First-principles data

Ag4O4Si (#86) was studied in r²SCAN, where its ΔE_f equals -1.1 eV per atom.